r2SCAN with semicore states predicts that an O atom (bonded to 2 Ga and 1 Zn at 1.81 to 1.94 Å) in amorphous-phase InGaZnO4 (defect-free, quenched sample 7) (remark: such values missed their lab check; a learned potential made the glass) has a NQCC C_Q for ¹⁷O of 4.69 MHz. LAK on r2SCAN geometries predicts that an O atom (bonded to 2 In and 2 Zn at 1.92 to 2.18 Å) in a-InGaZnO (In:Ga:Zn = 1:1:2) (defect-free, quenched sample 5) (remark: such values missed their lab check; a learned potential made the glass) has a NQCC C_Q for ¹⁷O of -2.29 MHz. LAK on r2SCAN geometries predicts that an O atom (neighbours Ga at 1.84 Å (which has 4 O), Zn at 1.92 Å (4 O), In at 2.17 Å (6 O), In at 2.59 Å (5 O); 2.63 Å from the defect) at an O vacancy (charge 0; the missing O was bonded to 2 In and 1 Ga; nearest metals In at 1.6 Å, In at 1.8 Å, In at 2.7 Å, Ga at 2.8 Å and Ga at 3.4 Å) in amorphous In-Ga-Zn oxide (In:Ga:Zn = 2:1:1) (remark: such values missed their lab check; a learned potential made the glass) has a NQCC C_Q for ¹⁷O of -2.18 MHz and a η_Q of 0.79. HSE06 on r2SCAN geometries gives an O atom (bonded to 4 In; 3.84 Å from the defect) at interstitial H (charge +1; as a hydroxyl; nearest metals In at 2.5 Å, In at 2.6 Å, In at 2.6 Å, In at 2.9 Å and In at 3.1 Å) in amorphous In-Ga-Zn oxide (In:Ga:Zn = 10:1:1) (remark: such values missed their lab check; a learned potential made the glass; the sign means little, as η is near 1) a NQCC C_Q for ¹⁷O of 2.40 MHz. HSE06 on r2SCAN geometries gives an O atom (bonded to 4 Ga; to 3 Ga without the defect; 3.76 Å from the defect) at interstitial H (charge -1; as a hydroxyl; nearest metals Ga at 2.2 Å, Ga at 2.7 Å, Ga at 3.0 Å, Ga at 3.2 Å and Ga at 3.3 Å) in amorphous-phase Ga2O3 (remark: such values missed their lab check; a learned potential made the glass; metals trap two of the electrons, and in HSE06 such forms are almost never as stable as charge +1; includes a lasting rearrangement of the glass) a NQCC C_Q for ¹⁷O of -4.03 MHz. LAK on r2SCAN geometries predicts that an O atom (bonded to 3 In and 1 Zn; 2.93 Å from the defect) at an O vacancy holding one H (charge +1; as H on metal; the missing O was bonded to 2 In and 1 Ga; nearest metals Ga at 1.6 Å, In at 2.2 Å, In at 2.6 Å, In at 3.2 Å and In at 3.6 Å) in a-InGaZnO (In:Ga:Zn = 3:1:1) (remark: such values missed their lab check; a learned potential made the glass; the sign means little, as η is near 1) has a NQCC C_Q for ¹⁷O of -2.16 MHz. LAK on r2SCAN geometries predicts that an O atom (bonded to 2 In and 2 Zn; 3.08 Å from the defect) at interstitial H (charge +1; as a hydroxyl; nearest metals Zn at 2.4 Å, Zn at 2.6 Å, In at 2.6 Å, In at 2.8 Å and In at 3.0 Å) in amorphous In-Zn oxide (In:Zn = 1:1) (remark: such values missed their lab check; a learned potential made the glass) has a NQCC C_Q for ¹⁷O of -1.93 MHz. r2SCAN gives an O atom (bonded to 1 In and 2 Ga; 3.32 Å from the defect) at an O vacancy (charge +2; the missing O was bonded to 1 In and 2 Ga; nearest metals Ga at 2.0 Å, In at 2.4 Å, Ga at 2.5 Å, Ga at 3.4 Å and Ga at 3.7 Å) in amorphous In-Ga oxide (In:Ga = 1:5) (remark: such values missed their lab check; a learned potential made the glass; the structure isn't a minimum in HSE06; includes a lasting rearrangement of the glass) a NQCC C_Q for ¹⁷O of 5.06 MHz and a η_Q of 0.76. r2SCAN gives an O atom (bonded to 1 In, 1 Ga and 1 Zn; 3.96 Å from the defect) at interstitial H (charge +1; as a hydroxyl; nearest metals In at 2.3 Å, In at 2.6 Å, Zn at 2.6 Å, In at 2.6 Å and In at 2.8 Å) in a-InGaZnO (In:Ga:Zn = 4:1:1) (remark: such values missed their lab check; a learned potential made the glass) a NQCC C_Q for ¹⁷O of 4.94 MHz and a η_Q of 0.19. r2SCAN with semicore states predicts that an O atom (bonded to 2 In and 1 Zn at 2.02 to 2.14 Å) in a-InGaZnO (In:Ga:Zn = 4:2:3) (defect-free, quenched sample 2) (remark: such values missed their lab check; a learned potential made the glass) has a NQCC C_Q for ¹⁷O of 3.08 MHz. HSE06 on r2SCAN geometries gives an O atom (bonded to 4 In; to 5 In without the defect; 3.57 Å from the defect) at an O vacancy (charge 0; the missing O was bonded to 3 In and 1 Zn; nearest metals In at 1.8 Å, Zn at 2.4 Å, In at 2.6 Å, In at 2.7 Å and In at 3.0 Å) in indium zinc oxide (amorphous, 5 In per 1 Zn) (remark: such values missed their lab check; a learned potential made the glass; it may ionize in a larger cell) a NQCC C_Q for ¹⁷O of -1.82 MHz. r2SCAN gives an O atom (bonded to 3 In and 1 Ga; 3.94 Å from the defect) at an O vacancy (charge +2; the missing O was bonded to 2 In and 1 Ga; nearest metals In at 2.1 Å, In at 2.7 Å, Ga at 3.0 Å, Ga at 3.1 Å and Ga at 3.2 Å) in indium gallium oxide (amorphous, 1 In per 1 Ga) (remark: such values missed their lab check; a learned potential made the glass; includes a lasting rearrangement of the glass) a NQCC C_Q for ¹⁷O of 1.66 MHz and a η_Q of 0.23. LAK on r2SCAN geometries predicts that an O atom (bonded to 2 In, 1 Ga and 1 Zn at 1.85 to 2.34 Å) in a-InGaZnO (In:Ga:Zn = 3:1:2) (defect-free, quenched sample 6) (remark: such values missed their lab check; a learned potential made the glass) has a NQCC C_Q for ¹⁷O of -2.14 MHz. HSE06 on r2SCAN geometries predicts that an O atom (bonded to 2 In and 1 Zn at 1.92 to 2.11 Å) in a-InGaZnO (In:Ga:Zn = 1:3:2) (defect-free, quenched sample 5) (remark: such values missed their lab check; a learned potential made the glass) has a NQCC C_Q for ¹⁷O of 5.58 MHz. HSE06 on r2SCAN geometries predicts that an O atom (bonded to 1 In and 3 Zn at 1.96 to 2.18 Å) in a-InGaZnO (In:Ga:Zn = 5:1:6) (defect-free, quenched sample 4) (remark: such values missed their lab check; a learned potential made the glass) has a NQCC C_Q for ¹⁷O of -1.79 MHz. HSE06 on r2SCAN geometries predicts that an O atom (bonded to 1 In, 1 Ga and 1 Zn; 2.84 Å from the defect) at interstitial H (charge -1; as H on metal; nearest metals Ga at 1.5 Å, In at 2.3 Å, Zn at 2.5 Å, Zn at 2.5 Å and Zn at 3.1 Å) in amorphous In-Ga-Zn oxide (In:Ga:Zn = 1:1:4) (remark: such values missed their lab check; a learned potential made the glass; usually not the lowest form at this charge; includes a lasting rearrangement of the glass) has a NQCC C_Q for ¹⁷O of 3.39 MHz. LAK on r2SCAN geometries gives an O atom (bonded to 4 In at 2.10 to 2.37 Å) in a-InGaZnO (In:Ga:Zn = 5:1:3) (defect-free, quenched sample 3) (remark: such values missed their lab check; a learned potential made the glass) a NQCC C_Q for ¹⁷O of 0.64 MHz. LAK on r2SCAN geometries predicts that an O atom (bonded to 2 In and 2 Zn; 3.10 Å from the defect) at interstitial H (charge -1; as a hydroxyl; nearest metals Zn at 2.4 Å, Zn at 2.5 Å, In at 2.6 Å, In at 2.6 Å and In at 2.8 Å) in indium zinc oxide (amorphous, 1 In per 2 Zn) (remark: such values missed their lab check; a learned potential made the glass; it may ionize in a larger cell; metals trap two of the electrons, and in HSE06 such forms are almost never as stable as charge +1; includes a lasting rearrangement of the glass) has a NQCC C_Q for ¹⁷O of 2.90 MHz. LAK on r2SCAN geometries gives an O atom (bonded to 1 In and 3 Zn at 1.92 to 2.20 Å) (the higher in coupling of 2 such) in indium zinc oxide (amorphous, 1 In per 3 Zn) (defect-free, quenched sample 3) (remark: such values missed their lab check; a learned potential made the glass) a NQCC C_Q for ¹⁷O of 2.51 MHz. HSE06 on r2SCAN geometries predicts that an O atom (bonded to 4 Zn; 3.04 Å from the defect) at interstitial H (charge +1; as a hydroxyl; nearest metals Zn at 2.3 Å, Zn at 2.4 Å, Zn at 2.5 Å, Zn at 2.7 Å and Zn at 2.7 Å) in amorphous Ga-Zn oxide (Ga:Zn = 1:5) (remark: such values missed their lab check; a learned potential made the glass; includes a lasting rearrangement of the glass; the sign means little, as η is near 1) has a NQCC C_Q for ¹⁷O of -2.33 MHz. r2SCAN predicts that an O atom (bonded to 5 Zn; to 4 Zn without the defect; 2.85 Å from the defect) at interstitial H (charge -1; as a hydroxyl; nearest metals Zn at 2.4 Å, Zn at 2.4 Å, Zn at 2.6 Å, Zn at 2.8 Å and Zn at 2.9 Å) in indium zinc oxide (amorphous, 1 In per 5 Zn) (remark: such values missed their lab check; a learned potential made the glass; it may ionize in a larger cell; metals trap two of the electrons, and in HSE06 such forms are almost never as stable as charge +1; includes a lasting rearrangement of the glass; the sign means little, as η is near 1) has a NQCC C_Q for ¹⁷O of -2.50 MHz and a η_Q of 0.96. r2SCAN predicts that an O atom (bonded to 2 Ga and 1 Zn; 3.28 Å from the defect) at interstitial H (charge +1; as a hydroxyl; nearest metals Ga at 2.5 Å, Ga at 2.5 Å, In at 2.6 Å, Ga at 2.9 Å and Ga at 3.3 Å) in a-InGaZnO (In:Ga:Zn = 1:2:1) (remark: such values missed their lab check; a learned potential made the glass) has a NQCC C_Q for ¹⁷O of 4.56 MHz and a η_Q of 0.36. r2SCAN gives an O atom (bonded to 1 In and 3 Zn; 2.84 Å from the defect) at an O vacancy holding one H (charge -1; as H on metal; the missing O was bonded to 2 In and 1 Zn; nearest metals Zn at 1.8 Å, In at 2.1 Å, In at 2.3 Å, In at 3.3 Å and In at 3.4 Å) in a-InGaZnO (In:Ga:Zn = 2:1:3) (remark: such values missed their lab check; a learned potential made the glass; metals trap two of the electrons, and in HSE06 such forms are almost never as stable as charge +1; includes a lasting rearrangement of the glass) a NQCC C_Q for ¹⁷O of -2.03 MHz and a η_Q of 0.70.